DFT results

formula & space group & case & theory & result & observed \\
\hline
trigonal Rb2IrF6 & P-3m1 & - & r²SCAN & density 5.42 g/cm3; formation energy with respect to competing phases -96 meV/atom; atomisation energy per atom 3.98 eV/atom & - \\
trigonal (SeCl3)(SO3Cl) & P-3 & - & r²SCAN & magnetic moment per atom 0.00 Bohr magnetons per atom & - \\
hexagonal K3P & P6_3/mmc & - & r²SCAN & enthalpy of formation -0.35 eV/atom & - \\
KFeO3 & Fd-3m & transition: Curie & r2SCAN+U fit to orders & mean-field Curie temperature from energy mapping 211 K; Curie–Weiss temperature Θ_CW from exchange parameters fitted to magnetic orderings 211 K; magnon bandwidth W from a fit to the energies of magnetic configurations 52 meV; spin stiffness D (fit to magnetic orderings) 82 meV Å² & - \\
orthorhombic YAu2 & Imma & NSP calculation & GGA-PBE & density 12.14 g/cm3; atomisation energy per atom 4.21 eV/atom; DOS(E_F) 0.57 per eV per atom & - \\
TaAs2 & C2/m & - & GGA-PBE & enthalpy of formation -0.47 eV/atom & - \\
monoclinic Cs2RbYBr6 & P2_1/c & - & r2SCAN+rVV10 & enthalpy of formation -2.12 eV/atom & - \\
TlInO2Cl2 & P2/c & - & r2SCAN+rVV10 & enthalpy of formation -1.30 eV/atom & - \\
tetragonal UZr2O6 & P4_2/nmc & - & r²SCAN & enthalpy of formation -3.63 eV/atom & - \\
monoclinic SrIrO4 & P2/c & - & r²SCAN & average volume per atom 14.1 Å^3/atom & - \\
WF3 & Fd-3m & - & r2SCAN+U & enthalpy of formation -2.46 eV/atom & - \\
Ac3SbSe3 & R3c & - & HSEsol & enthalpy of formation -2.08 eV/atom & - \\
hexagonal Os3Pt & P6_3/mmc & - & r²SCAN & average volume per atom 14.3 Å^3/atom & - \\
antifluorite Mg2Pb & - & - & HSE06 & calculated minimum vertical gap between the valence and conduction bands 0.65 eV & - \\
orthorhombic SrLuCuS3 & Cmcm & - & r2SCAN+rVV10 & elastic shear modulus 31 GPa; elastic modulus (E) 80 GPa & - \\
tetragonal Zn3FeSe4 & P-4m2 & - & r²SCAN & largest atom-resolved magnetic moment 3.29 Bohr magnetons; J_s 0.00 T; lowest energy among non-FM spin configurations, referenced to FM -151 meV per magnetic atom & - \\
monoclinic SiI3F5 & Cm & - & r2SCAN+D4 & density 3.61 g/cm3; formation energy with respect to competing phases 82 meV/atom & - \\
cubic Cs2CuAlF6 & Fm-3m & - & HSE06 & calculated band gap 4.17 eV & - \\
Y2NCl3 & P21/m & - & HSE06 & calculated band gap 4.19 eV & - \\
tetragonal KPd2P2 & I4/mmm & NSP calculation & r²SCAN & elastic shear modulus 20 GPa; elastic modulus (E) 51 GPa & - \\
orthorhombic Na2SrCuF7 & Cmmm & - & r²SCAN & density 3.69 g/cm3; formation energy with respect to competing phases 4 meV/atom; atomisation energy per atom 4.16 eV/atom & - \\
hexagonal AuCrS2 & P6_3/mmc & - & r²SCAN & average AM spin splitting 0.014 eV; E(lowest non-altermagnetic order) − E(lowest altermagnetic order) 3.7 meV per magnetic atom & - \\
CaY2Te2S2 & R-3m & - & GGA-PBE & magnetic moment per atom 0.00 Bohr magnetons per atom & - \\
orthorhombic KAgO2 & Cmcm & - & LDA & average volume per atom 17.2 Å^3/atom & - \\
orthorhombic Gd2WO6 & Ccce & - & r²SCAN & density 8.20 g/cm3; atomisation energy per atom 6.89 eV/atom & - \\
tetragonal CeFe4Al8 & I4/mmm & - & r²SCAN & average volume per atom 14.8 Å^3/atom & - \\
CaAlSiN3 & Pc & - & r²SCAN & enthalpy of formation -1.47 eV/atom & - \\
cubic KMoO3 & Pm-3m & - & r2SCANh & enthalpy of formation -2.18 eV/atom & - \\
KLiMgTe2 & I-4m2 & - & HSEsol & calculated band gap 2.98 eV & - \\
tetragonal MnOF & P4_12_12 & - & HSE06 & average volume per atom 10.6 Å^3/atom & - \\
BaHgGeSe4 & Ama2 & - & r2SCAN+rVV10 & density 5.77 g/cm3; formation energy with respect to competing phases -9 meV/atom; atomisation energy per atom 3.50 eV/atom & density = 5.812 g/cm³ (orthorhombic, 153 K, calculated from lattice parameters, X-ray) \\
monoclinic CsWOF5 & Cm & - & r2SCAN+rVV10 & enthalpy of formation -2.98 eV/atom & - \\